Computed values

Q: What does B2GP-PLYP-D3(BJ)//ωB97X-D3(BJ) give for gaseous Ru(EtCp)Et⁻ (doublet, anion of: ethyl(ethylcyclopentadienyl)ruthenium)?
A: The ΔE_el(doublet → quartet) is 0.85 eV.

Q: What does ωB97M-V//ωB97X-D3(BJ) give for gaseous RhMeCl2⁺ (doublet, cation of: dichloro(methyl)rhodium) (remark: a ground state's spin is unsure)?
A: The ΔE_el(doublet → quartet) is 0.08 eV.

Task: estimate the ωB97M-V//ωB97X-D3(BJ) result for gaseous MoCp2(NH2)2⁻ (doublet, anion of: diamidobis(cyclopentadienyl)molybdenum) (remark: a ground state's spin is unsure).
Answer: ΔE_el(doublet → quartet) 0.12 eV

Task: estimate the ωB97M-V//ωB97X-D3(BJ) result for gaseous Mo(cod)(CO)2⁻ (doublet, anion of: dicarbonyl(1,5-cyclooctadiene)molybdenum).
Answer: ΔE_el(doublet → quartet) 0.36 eV